{"compound": "palladium(001) bonded to corundum-structured gallium oxide (0001)", "method": "r2SCAN+rVV10", "interlayer distance at the interface [Å]": 1.96}
{"compound": "BiGaO3(001)/magnesium silicon nitride (010) heterointerface", "method": "r2SCAN+rVV10 with HSE06 band edges", "VBM of the film relative to the substrate [eV]": -0.189, "CBM of the film relative to the substrate [eV]": -2.84}